{"compound": "(11-20) Ga2ZnPd2Y surface", "space_group": "P-3m1", "system": "t_film = 8.5 Å", "method": "HSE06 hybrid DFT", "remark": "doubtful", "DOS within ~0.2 eV of EF [states/eV per atom]": 0.368}
{"compound": "(11-20) Sc4GaC2Bi surface", "space_group": "P-6m2", "system": "t_film = 5.0 Å", "method": "r2SCAN meta-GGA", "DOS within ~0.2 eV of EF [states/eV per atom]": 0.294}
{"compound": "(1 0 0) CuY2Se surface", "space_group": "Cmcm", "system": "t_film = 15.4 Å", "method": "r²SCAN+D3(BJ)", "DOS within ~0.2 eV of EF [states/eV per atom]": 0.699}
{"compound": "(0001) PdRhIr surface", "space_group": "P-3m1", "system": "t_film = 13.3 Å", "method": "DFT (PBEsol)", "DOS within ~0.2 eV of EF [states/eV per atom]": 1.278}
{"compound": "(3 1 1) Ag3Pt surface", "space_group": "Pm-3m", "system": "t_film = 4.8 Å", "method": "DFT (PBEsol)", "remark": "doubtful", "DOS within ~0.2 eV of EF [states/eV per atom]": 0.345}
{"compound": "Mo2W3Ta3", "space_group": "Immm", "method": "HSE06 hybrid DFT", "DOS within ~0.2 eV of EF [states/eV per atom]": 0.435}
{"compound": "(11-20) AuNb2C surface", "space_group": "R3m", "system": "t_film = 4.7 Å", "method": "DFT (PBEsol)", "DOS within ~0.2 eV of EF [states/eV per atom]": 0.732}
{"compound": "(0 0 1) Zn3CuPt surface", "space_group": "C2/c", "system": "t_film = 6.5 Å", "method": "r2SCAN meta-GGA", "DOS within ~0.2 eV of EF [states/eV per atom]": 0.314}